According to PW6B95-D3(BJ)//ωB97X-D3(BJ), the gas-phase reaction Hf(CH3O)(MeCp)2(CH3) + Si(NH2)4 → Hf(MeCp)2(CH3)(NH2) + Si(NH2)3(OCH3) (second reactant: a molecular model of an amino group; surface modeled: silicon nitride) (remark: not checked against measurements) has a transition-state enthalpy at 298 K (relative to the separated reactants, singlet path, step 2 of 2) of 31.1 kJ/mol.
According to r²SCAN-D4//ωB97X-D3(BJ), the gas-phase ligand exchange TiI4 + Al(C2H5)3 → Ti(C2H5)I3 + Al(C2H5)2I (remark: not checked against measurements) has a transition-state enthalpy at 298 K (relative to the separated reactants, singlet path, step 2 of 2) of 13.3 kJ/mol.